Calculated properties

HfGeO4 (space group Pmn2_1, #31) by r2SCAN+D3(BJ) → hole eff. mass (directional harmonic avg.) 1.796 m₀
Al3As2Sb (space group P6_3mc, #186) by DFT (PBEsol) → hole eff. mass (directional harmonic avg.) 0.249 m₀, Hill-averaged shear modulus GH 33.81 GPa, Young's modulus E in the Hill approximation 86.27 GPa, c11 113.4 GPa, c12 43.50 GPa
Ga3PAsSb (space group Cm, #8) by DFT (PBEsol) → hole eff. mass (directional harmonic avg.) 0.073 m₀, Hill-averaged shear modulus GH 41.04 GPa, Young's modulus E in the Hill approximation 102.1 GPa, polycrystalline Poisson's ratio ν (Hill average) 0.244, HV (empirical estimate) 6.196 GPa
SrAlSiP3 (space group P2_1, #4) by BLYP → hole eff. mass (directional harmonic avg.) 0.668 m₀
Cs2K2Mg4Sb3As (space group I4mm, #107) by r2SCAN+SOC → hole eff. mass (directional harmonic avg.) 0.512 m₀, mixing enthalpy with respect to P4mm CsKMg2Sb2 and P4mm CsKMg2As2 10.80 meV/atom
Mg3Zn3S5Se (space group P3m1, #156) by r2SCAN meta-GGA → hole eff. mass (directional harmonic avg.) 0.470 m₀
LuSbO4 (space group I4_1/a, #88) by r2SCAN meta-GGA (remark: doubtful) → hole eff. mass (directional harmonic avg.) 3.126 m₀
MgGeS2 (space group P6_3mc, #186) by DFT-LDA → hole eff. mass (directional harmonic avg.) 0.815 m₀
Ga2AlB2N5 (space group Cm, #8) by HSE06 hybrid DFT (remark: doubtful) → hole eff. mass (directional harmonic avg.) 0.785 m₀
Al4NAs2P (space group I-4, #82) by HSE06 hybrid DFT (remark: doubtful) → hole eff. mass (directional harmonic avg.) 1.107 m₀
Ba2YAsO6 (space group Fm-3m, #225) by MS2 (remark: doubtful) → hole eff. mass (directional harmonic avg.) 1.437 m₀
Li2LaGaO4 (space group I-42m, #121) by GAM → hole eff. mass (directional harmonic avg.) 1.682 m₀, Hill-averaged shear modulus GH 40.95 GPa, Young's modulus E in the Hill approximation 105.9 GPa, c11 199.8 GPa, c12 65.73 GPa